Calculated properties

KPH [P1] (+3% uniaxial strain along [100], other dimensions held) was studied in DFT-PBEsol, where its calculated smallest direct gap equals 1.951 eV.
YCuTe2 [P-3m1] was studied in DFT (LDA), where its calculated smallest direct gap equals 0.585 eV.
Within DFT-PBEsol, orthorhombic YLuTa$_2$N$_4$O$_2$ [Fmm2, No. 42] (using the LaLuTa$_2$N$_4$O$_2$ cell parameters) is found to have a calculated smallest direct gap of 1.101 eV.
Within HLE17, Yb2CN2Cl2 [C2/m] (remark: 4f levels left out) is found to have a calculated smallest direct gap of 5.770 eV.